- orthorhombic Ta3ZrC4 (Cmmm), spin-orbit: if heavy: Eliashberg theory (on r²SCAN's linear response, with PBEsol's spin-orbit correction) superconducting transition temperature from isotropic Eliashberg theory 7.8 K, anisotropic Eliashberg Tc (r2SCAN, with any spin-orbit correction) 8.0 K, electron-phonon coupling parameter λel-ph 0.78, α²F-weighted log-average phonon energy from r2SCAN, including any correction for SOC 22.2 meV, electronic heat capacity coefficient calculated with r2SCAN, after any correction for spin-orbit interaction 9.49 mJ/(mol K²), clean-limit London penetration depth 40 nm
- monoclinic Sc2OI3 (C2/m): r²SCAN+rVV10 with the gap of HSE06, with independent particles Im(ñ) of the film at 193 nm 1.33, film n at 193 nm 2.13
- Hf2SnC MAX phase (P63/mmc): Ziman's formula (on r²SCAN's electron-phonon coupling, with PBEsol's spin-orbit correction) d ln ρe-ph/dT at T = 300 K (r2SCAN, SOC-corrected where applicable) 0.379 % per K
- monoclinic Zr2Sc6O (C2/m), (20-1) slab: r²SCAN surface energy 1.35 J/m²
- La4Te7 (P-42m): r²SCAN+rVV10 formation enthalpy -1.74 eV atom⁻¹
- K2Te (Fm-3m), (111) surface: r²SCAN+rVV10 VBM depth below vacuum 3.69 eV
- Fe5Ga2Si (P4/mmm), (112) surface: r²SCAN work function 4.63 eV
- monoclinic Ga5As3Te3 (Cm), (001) slab: r²SCAN+rVV10 surface energy 0.64 J/m²
- tetragonal CaTe3O8 (P42/m): r²SCAN+rVV10 formation enthalpy -1.62 eV atom⁻¹
- Zr5CuBi3 (P63/mcm): r²SCAN total magnetic moment per atom 0.00 μ_B/atom
- monoclinic In3ZnNa2 (Cm): r²SCAN, from the optical spectrum free-carrier plasma energy 4.45 eV
- PuNi2Ge2 (I4/mmm): r²SCAN mean atomic volume 16.3 Å³/atom
- Sr2Ti3O8 (Cmmm): HSE06, of the electrons alone, at long wavelengths Δn 0.173, refractive index 2.296
- orthorhombic HfPS (Immm), (010) slab: r²SCAN work function 5.15 eV
- NiPdSi2 (P21/m): r²SCAN electrical resistivity due to phonon scattering at 300 K in the direction of highest conductivity (r²SCAN plus any spin-orbit coupling correction) 14.83 μΩ-cm
- triclinic CuGd3O6 (P-1): r²SCAN+U theoretical density 7.84 g/cm3, energy above the convex hull of competing phases 27 meV per atom